{"formula": "TlCoPO4", "sg": "P21", "case": "temperature: 300", "xc": "r²SCAN+U", "r2SCAN+U BTE 4ph share of heat-carrying phonon scattering at T = 300 K [%]": 33.6, "r2SCAN+U BTE phonon MFP at 50% thermal conductivity accumulation at 300 K [nm]": 4.0}
{"formula": "SrMn(CO3)2", "sg": "P-31c", "xc": "r²SCAN+U", "mass density [g/cm3]": 3.58, "E_compound − E_competing phases [meV/atom]": 21}
{"formula": "CaAlB3O7", "sg": "P3m1", "xc": "r2SCAN", "bulk modulus B [GPa]": 166}
{"formula": "WTc4Si3", "sg": "I4/mcm", "case": "(110) surface", "xc": "r2SCAN", "surface energy per unit area [J/m2]": 2.31}
{"formula": "Ca3Bi2Te6", "sg": "R-3m", "xc": "AMSET without the carriers' screening of phonons (r²SCAN's bands fitted to HSE06's, with spin-orbit coupling)", "AMSET-calculated mobility at 600 K for a hole concentration of 10¹⁹ cm⁻³ [cm² V⁻¹ s⁻¹]": 12}
{"formula": "MgGaAlO4", "sg": "Imma", "xc": "r2SCAN", "bulk modulus B [GPa]": 204}
{"formula": "chalcopyrite magnesium silicon diphosphide", "sg": "I-42d", "case": "temperature: 300", "xc": "r²SCAN+rVV10", "LTC in the direction of easiest heat flow at 300 K from the phonon Boltzmann equation at the r2SCAN level [W m⁻¹ K⁻¹]": 25.90, "average lattice thermal conductivity κL at 300 K without isotope scattering (Boltzmann transport equation, r2SCAN) [W m⁻¹ K⁻¹]": 26.12, "four-phonon scattering fraction for heat-carrying modes at 300 K from the Boltzmann transport equation with r2SCAN [%]": 6.9, "MFP below which phonons contribute 50% of κ_lat at 300 K (r²SCAN, BTE) [nm]": 183.5, "a-axis lattice thermal conductivity at 300 K (r2SCAN, phonon BTE) [W m⁻¹ K⁻¹]": 25.90, "lattice contribution to the thermal conductivity along b at 300 K (Boltzmann transport, r2SCAN meta-GGA) [W m⁻¹ K⁻¹]": 25.90}
{"formula": "CsRu(CN)3", "sg": "Fm-3m", "xc": "DD-r²SCANH with spin-orbit coupling", "DD-r2SCANH minimum direct gap minus fundamental gap [eV]": 0.06}